First-principles data

Within r2SCAN+rVV10, the lead fluoride (111) (fluorite type)–ruthenium (0001) interface is found to have an equilibrium interface separation d_eq of 2.21 Å. Within r2SCAN+rVV10, Ni(111) on NaTaO3(010) (orthorhombic perovskite structure) is found to have an equilibrium interface separation d_eq of 2.17 Å. Au(001) on Sc2O3(110) (bixbyite structure) was studied in r2SCAN+rVV10, where its equilibrium interface separation d_eq equals 2.19 Å. the magnesium oxide (110) (rock salt type)–tantalum (110) interface was studied in r2SCAN+rVV10, where its equilibrium interface separation d_eq equals 2.16 Å. Within r2SCAN+rVV10, the Sr-terminated strontium hafnate (010) (orthorhombic perovskite type)–vanadium (110) interface is found to have an equilibrium interface separation d_eq of 2.39 Å. Within r2SCAN+rVV10, the titanium dioxide (110) (rutile structure)–vanadium (110) interface is found to have an equilibrium interface separation d_eq of 1.17 Å. the Li-terminated lithium aluminate (101) (γ-LiAlO2 type)–rhodium (111) interface was studied in r2SCAN+rVV10, where its equilibrium interface separation d_eq equals 1.89 Å. the sodium tantalate (010) (orthorhombic perovskite type)–copper (111) interface was studied in r2SCAN+rVV10, where its equilibrium interface separation d_eq equals 2.12 Å. the yttrium orthosilicate (001) (X2 oxyorthosilicate type)–copper (001) interface was studied in r2SCAN+rVV10, where its equilibrium interface separation d_eq equals 2.14 Å. Within r2SCAN+rVV10, the calcium titanate (001) (orthorhombic perovskite type)–platinum (111) interface is found to have an equilibrium interface separation d_eq of 1.99 Å. the calcium fluoride (111) (fluorite type)–aluminum (111) interface was studied in r2SCAN+rVV10, where its equilibrium interface separation d_eq equals 2.32 Å. the hafnium oxide (210) (polar orthorhombic hafnia structure)–cobalt (0001) interface was studied in r2SCAN+rVV10, where its equilibrium interface separation d_eq equals 1.70 Å. Within r2SCAN+rVV10, the titanium dioxide (101) (anatase structure)–antimony (0001) interface is found to have an equilibrium interface separation d_eq of 2.55 Å. the potassium bromide (110) (rock salt type)–gold (001) interface was studied in r2SCAN+rVV10, where its equilibrium interface separation d_eq equals 2.86 Å. RuAl(110) on LaOCl(001) (matlockite structure) was studied in r2SCAN+rVV10, where its equilibrium interface separation d_eq equals 2.51 Å. Within r2SCAN+rVV10, the lanthanum scandate (100) (orthorhombic perovskite type)–calcium (111) interface is found to have an equilibrium interface separation d_eq of 1.66 Å. Within r2SCAN+rVV10, the calcium titanate (001) (orthorhombic perovskite type)–copper (001) interface is found to have an equilibrium interface separation d_eq of 1.78 Å. Within r2SCAN+rVV10, Ag(111) on ZnTiO3(10−14) (ilmenite structure) is found to have an equilibrium interface separation d_eq of 1.78 Å. the lanthanum oxybromide (001) (matlockite type)–cobalt (0001) interface was studied in r2SCAN+rVV10, where its equilibrium interface separation d_eq equals 2.54 Å. Within r2SCAN+rVV10, the lithium niobate (11−20) (lithium niobate type)–lead (001) interface is found to have an equilibrium interface separation d_eq of 2.65 Å. Within r2SCAN+rVV10, the indium tantalate (−111) (wolframite type)–CuAu (101) interface is found to have an equilibrium interface separation d_eq of 1.79 Å. Within r2SCAN+rVV10, the tin monoxide (001) (litharge type)–antimony (0001) interface is found to have an equilibrium interface separation d_eq of 3.08 Å. Within r2SCAN+rVV10, TiAl(101) on HfO2(111) (baddeleyite structure) is found to have an equilibrium interface separation d_eq of 1.41 Å. Within r2SCAN+rVV10, the aluminum fluoride (11−20) (rhombohedral trifluoride type)–ruthenium aluminide (110) interface is found to have an equilibrium interface separation d_eq of 2.56 Å. Within r2SCAN+rVV10, CuAu(101) on HfSiO4(100) (zircon structure) is found to have an equilibrium interface separation d_eq of 2.06 Å. Pd(111) on KTaO3(110) (cubic perovskite structure) was studied in r2SCAN+rVV10, where its equilibrium interface separation d_eq equals 1.92 Å. Within r2SCAN+rVV10, the lanthanum aluminate (11−20) (rhombohedral perovskite type)–gallium (010) interface is found to have an equilibrium interface separation d_eq of 1.81 Å. Within r2SCAN+rVV10, the barium sulfate (001) (baryte type)–silver (111) interface is found to have an equilibrium interface separation d_eq of 2.43 Å. the barium tungstate (101) (scheelite type)–chromium (110) interface was studied in r2SCAN+rVV10, where its equilibrium interface separation d_eq equals 1.44 Å. the lithium fluoride (001) (rock salt type)–gold (111) interface was studied in r2SCAN+rVV10, where its equilibrium interface separation d_eq equals 3.04 Å. the calcium carbonate (10−14) (calcite type)–iron (110) interface was studied in r2SCAN+rVV10, where its equilibrium interface separation d_eq equals 2.21 Å. the zinc oxide (10−10) (wurtzite type)–gold (001) interface was studied in r2SCAN+rVV10, where its equilibrium interface separation d_eq equals 2.11 Å.